First-principles data

| Formula | System | Method | Remark | Minimum O-Mo distance between adsorbate O and surface Mo [Å] |
|---|---|---|---|---|
| MeSO3H adsorbed on Mo(110), with half a layer of O in threefold hollows (2×1) | coverage 0.89 per nm², intact | vdW-DF2 | at best metastable, as a reacted form is lower in r2SCAN+rVV10 | 2.38 |